According to optB88-vdW, a nanosheet of SnS₂ has an electron affinity (EA) of 5.47 eV.

At the LDA level, a sheet of MoSe2 (two layers, parallel, Se over Se) shows an electron affinity (EA) of 3.92 eV.